{"compound": "As2Se3", "space_group": "C2/m", "system": "point defect Ar_i", "method": "r2SCAN+rVV10", "remark": "this charge state isn't settled", "shortest Ar–Se bond length, q = +4 [Å]": 2.94, "shortest Ar–Se bond length, q = 0 [Å]": 2.92}
{"compound": "Y2O3 (bulk)", "space_group": "Ia-3", "system": "etch reaction 1/2 Y2O3(s) + 3 HCl(g) + N2H4(g) → YCl3(N2H4)(g) + 1.5 H2O(g)", "method": "RPBE//r2SCAN+rVV10", "remark": "only r2SCAN+rVV10 has a lab check's verdict", "ΔE_overall per atom removed [eV]": -0.98}
{"compound": "CuAl2", "space_group": "I4/mcm", "system": "isolated 1.1 nm thick (100) slab, 11-layer slab, Al-terminated on both sides, outermost Al–Al interlayer spacing 1.09 Å before relaxation, ordered N adlayer on the top surface at 3.5 atoms/nm²", "method": "PBEsol on rescaled r2SCAN geometries", "remark": "not checked against measurements; partly reconstructed from the ideal cut", "nitrogen adsorption energy ΔE_ads per adatom (referenced to ½ N2, negative if favorable, without zero-point correction) [eV]": -1.07}
{"compound": "amorphous In-Zn oxide (In:Zn = 1:3)", "system": "Zn atom (bonded to 5 O; 3.67 Å from the defect) at interstitial H (charge -1; as H on metal; nearest metals Zn at 1.6 Å, Zn at 1.9 Å, In at 2.2 Å, Zn at 3.0 Å and Zn at 3.1 Å)", "method": "DFT-r2SCAN", "remark": "such values missed their lab check; a learned potential made the glass; usually not the lowest form at this charge", "C_Q(⁶⁷Zn) [MHz]": 10.6, "EFG asymmetry parameter η": 0.46}
{"compound": "the reaction MoO2(acac)2* → MoO2(CH3C(O)CHC(CH2)O)(acac)* + H* on Mo(321) precovered with 5.4 CH3 per nm²", "system": "1.67 nm² cell, acac: acetylacetonate", "method": "harmonic transition-state theory on r2SCAN+rVV10//rev-vdW-DF2", "remark": "the same calculation in rev-vdW-DF2 missed its lab check on clean surfaces' barriers; the layer rearranges into a higher form than its reference, and a lower one may exist; a stray imaginary mode, so a lower structure may lie near; the search may have missed a lower arrangement of the layer; may be too fast, as any rise to the separated fragments isn't counted", "lg(k_fwd/s⁻¹) at 200 °C": 8.0, "lg(k_fwd/s⁻¹) at 300 °C": 9.1, "lg(k_fwd/s⁻¹) at 400 °C": 9.8}
{"compound": "α-cristobalite SiO2(101) with 2.4 OSiMe3 and 2.4 OH per nm²", "system": "gain peak (mostly the antisymmetric deformation of CH3 bonded to Si) in the infrared difference spectrum (after less before, reacting groups only, field normal to the surface, 20 cm-1 line width) of the step O-H* + SiMe3(NMe2) → O-SiMe3* + HNMe2, 1.6 nm² cell", "method": "r2SCAN+rVV10", "remark": "not checked against measurements; one of several forms of this termination; the product may have lower forms", "gain in integrated IR intensity per cell, taken as that of one line of matching height [km/mol]": 2.9}
{"compound": "H-covered In0.5Ga0.5P(001) (2×2)", "system": "band of the antisymmetric P-H stretch of PH2 bonded to P (one mode per cell) at the reacting site after the step PH3(g) + H* → PH2* + H2(g) (at a surface P atom; with one H on each dimer), supercell cross-section 1.3 nm²", "method": "r2SCAN+rVV10", "remark": "not checked against measurements; the product may have lower forms", "infrared intensity per cell for polarization perpendicular to the surface [km/mol]": 1.1}
{"compound": "diamond (C)", "system": "point defect Be_C, charge 0, spin 1, about Cs symmetry, nucleus: C with 4 C at 1.54 Å, 4.45 Å from the atom with the most spin, mean of 2 alike", "method": "DD-PBE0 on HSE06 geometries", "isotropic ¹³C hyperfine coupling constant [MHz]": 4.04, "anisotropic ¹³C HFC A_aniso (A∥ = A_iso + 2A_aniso) [MHz]": 1.43, "Voronoi spin population of the atom [electrons]": 0.019}